At the r2SCAN level, GeHfSiO6 [P1, triclinic] (remark: doubtful: it includes the strain energy of another functional's geometry) shows an energy of mixing from GeSi2O6 and GeHf2O6 in the C2 structure of 17.21 meV/atom.